Calculations on phenol adsorbed on Ru(0001), with a quarter layer of O in hcp hollows (2×2) (coverage 0.99 per nm², intact) with rev-vdW-DF2 yield a shortest bond from adsorbate C to surface Ru of 2.21 Å.